{"formula": "CsKHgTe", "sg": "P4222", "xc": "PBEsol", "hole effective mass (harmonic mean over directions) [mₑ]": 0.616}
{"formula": "MoReS4 (molybdenum rhenium sulfide)", "case": "nanosheet", "xc": "HSE06", "calculated energy gap between occupied and unoccupied states [eV]": 1.012}
{"formula": "TiTaGe (titanium tantalum germanide)", "sg": "No. 157", "xc": "PBEsol", "density of states within about 0.4 eV of the Fermi energy [states/eV per atom]": 0.787}
{"formula": "rutile VO2", "sg": "No. 136", "case": "lead on the vanadium site (Pb_V), site fraction 1/8", "xc": "r2SCAN", "density of states within about 0.4 eV of the Fermi energy [states/eV per atom]": 0.349, "spin polarization P close to the Fermi level [%]": 98.35, "total magnetic moment per cell [μ_B]": 7, "largest single-site spin moment (m_max) [μ_B]": 1.075}
{"formula": "InBi intermetallic", "sg": "No. 129", "case": "tellurium on the bismuth site (TeBi), site fraction 1/16", "xc": "LDA", "density of states within about 0.4 eV of the Fermi energy [states/eV per atom]": 0.352}
{"formula": "Sc3InS (scandium indium sulfide)", "sg": "No. 166", "case": "bismuth on the indium site (BiIn), site fraction 1/7", "xc": "PBEsol", "energy of substitution [eV]": 0.27}
{"formula": "Sn3Te2S2", "sg": "No. 12", "xc": "PET-OMAD-S (machine-learned potential)", "G_H [GPa]": 16.16, "Hill-averaged Young's modulus [GPa]": 41.20, "Poisson's ratio (Voigt–Reuss–Hill average)": 0.275, "speed of sound (longitudinal, polycrystalline) [km s⁻¹]": 3.018, "speed of sound (shear waves, polycrystal) [km s⁻¹]": 1.682, "elastic Debye temperature θ_D [K]": 183.5}
{"formula": "Ge8S3SeTe4", "sg": "No. 1", "xc": "HSE06", "calculated largest E_g near the Fermi energy [eV]": 0.691, "calculated energy gap between occupied and unoccupied states [eV]": 0.691}
{"formula": "Ti4Ir2Ru", "sg": "P-1", "xc": "PBEsol", "remark": "doubtful: the average over energy may be far from the value at the Fermi level itself, and can even change the other way", "density of states within about 0.4 eV of the Fermi energy [states/eV per atom]": 0.656}
{"formula": "TiTe2", "sg": "P63mc", "case": "sheet, 3 layers", "xc": "r²SCAN+D3(BJ)-ATM+SOC", "cleaving energy [J m-2]": 0.34}
{"formula": "Al5AsTe2Se2", "sg": "Immm", "xc": "PET-OMAD-S (machine-learned potential)", "remark": "doubtful: the cell and its end members may not have kept one structure", "Al5AsSe4–Al5AsTe4 mixing energy (Immm endmembers as reference) [meV per atom]": 16.12}
{"formula": "Sr2Ag4TeS3", "sg": "Amm2", "xc": "PBEsol", "remark": "doubtful: it relaxed to a cell whose proportions differ from the given one's by over 8%", "hole effective mass (harmonic mean over directions) [mₑ]": 0.680, "frequency of the highest optical mode at Γ in the computed cell [cm⁻¹]": 234.9, "SrAg2Te2–SrAg2S2 mixing energy (I4/mmm endmembers as reference) [meV per atom]": 23.48}
{"formula": "LuAlF6 (lutetium aluminum fluoride)", "sg": "No. 225", "xc": "HSE06", "calculated VBM–CBM gap [eV]": 9.43}
{"formula": "Mg3RhAg2", "case": "(101) film, about 9 Å thick (on the ordered crystal's own axes), with Zn for the outermost Ag", "xc": "PBEsol+DMFT", "calculated VBM–CBM gap [eV]": 0.00}
{"formula": "Rb4SSe", "sg": "No. 166", "xc": "TASK", "calculated E_g (direct) [eV]": 4.579}
{"formula": "AlSiP3", "sg": "No. 62", "case": "(1 0 0) face, film thickness 8.8 Å", "xc": "HSE06", "remark": "doubtful: the cells may differ in a second way, such as a distortion that only some of them made, so their differences needn't come from the stated change", "electron affinity χ [eV]": 4.12}